PET-OMAD-S (machine-learned potential) predicts that MgCdZnSe3 (P3m1) has an elastic constant C44 of 13.92 GPa, a Poisson's ratio (Hill average) of 0.354, a longitudinal speed of sound in a polycrystal of 3.957 km/s, a transverse speed of sound in a polycrystal of 1.880 km/s and an elastic Debye temperature of 213.9 K.
MACE-MPA-0 (machine-learned potential) predicts that Cr12 Ga1 Sn2 (I4/m, #87) has an elastic constant C44 of 92.56 GPa, a highest zone-centre vibration of the computed cell of 244.6 cm⁻¹, an energy of mixing from Cr4Sn and Cr4Ga in the I4/m structure of 6.409 meV/atom, a Poisson's ratio (Hill average) of 0.286, a longitudinal speed of sound in a polycrystal of 5.910 km/s and a transverse speed of sound in a polycrystal of 3.235 km/s.
MACE-MPA-0 (machine-learned potential) gives RbLi2YCl6 (R-3) an elastic constant C44 of 4.48 GPa, a Poisson's ratio (Hill average) of 0.284, a longitudinal speed of sound in a polycrystal of 3.185 km/s, a transverse speed of sound in a polycrystal of 1.748 km/s and an elastic Debye temperature of 186.4 K.
GFN1-xTB (tight binding) gives Bi1 C3 Ti4 (P6_3/mmc, #194) an elastic constant C44 of 42.10 GPa and a Poisson's ratio (Hill average) of 0.336.